First-principles data

formula	symmetry	case	functional	remark	on-site force constant of Ir (softest direction) [eV/Å²]	on-site force constant of Ir (intermediate direction) [eV/Å²]	on-site force constant of Ir (stiffest direction) [eV/Å²]
4H-SiC	P63mc	Ir atom occupying a Si lattice site (IrSi), 4H host, defect with net charge +1 on the hexagonal silicon lattice site	HSE06	from a small supercell, whose images affect the defect strongly	24.2	24.2	24.8